Simulation summary

Na2CN2 [C2/m] by r²SCAN+rVV10 -> average volume per atom 12.6 Å3/atom
cubic perovskite ZrPbO3 by hybrid DFT (HSE06) -> n-type Fermi surface complexity factor Nv*K* from HSE06 3.1, smallest principal electron effective mass (HSE06) 0.32 m_0, effective mass m* of electrons along the axis of largest mass from the HSE06 hybrid functional 0.32 m_0, smallest HSE06 direct gap between the first and second conduction bands near the band edge 1.93 eV, assured electron complexity factor (HSE06) 3.1, assured conduction-band density of states effective mass at the HSE06 level 0.68 m_0
CaGa2 [P63/mmc] by DFT-PBEsol -> D_calc 4.87 g/cc, formation energy with respect to competing phases -33 meV per atom, N(EF) 0.13 per eV per atom
BiTaO4 [P-1], (001) surface by band alignment in G0W0 (on r²SCAN's bands) (remark: about 0.4 eV more on a face of like energy) -> limiting energy barrier from CdTe calculated with one-shot GW 0.83 eV
hexagonal Pb3La5 [No. 193] by r²SCAN+rVV10 -> bulk modulus B 48 GPa
cubic In2Pd [No. 225], (111) surface plane by r²SCAN+rVV10 -> WF 4.23 eV
orthorhombic YGe2 [No. 65], dilute solid solution of gold by DFT (r2SCAN) -> enthalpy of solution of Au -1.25 eV, enthalpy of solution of Au at saturation -0.56 eV, change in supercell volume due to one Au atom -1.3 Å^3
tetragonal Al4Cu3Co [No. 123], (104) surface plane by DFT (r2SCAN) -> WF 4.62 eV
BaPd5 [P6/mmm] by r²SCAN with the RPA's correction -> RPA-corrected mean E_vac for a set of vacancies 1.24 eV
monoclinic Ga4Nd3LaO12 [No. 6], (001) surface plane by DFT (r2SCAN) -> E_surf 1.40 J/m²
monoclinic MgSc4 [No. 12] by r²SCAN+rVV10 -> E_form 0.01 eV/atom
In2Te3 [Imm2] by r²SCAN+rVV10 -> rigidity modulus 14 GPa, tensile modulus 35 GPa
orthorhombic ordered Cd0.6Zn0.4Te0.2S0.8 [No. 44] by hybrid DFT (HSE06) -> theoretical band gap 1.31 eV
monoclinic AlGa2AsSe3 [No. 8] by hybrid DFT (HSE06) -> theoretical band gap 1.38 eV
LiAgGa2 [I-4m2] by r²SCAN+rVV10 -> magnetic moment 0.00 μB per atom
orthorhombic MoNa3O4 [No. 31], (120) surface plane by r²SCAN+U+rVV10 -> E_surf 0.45 J/m²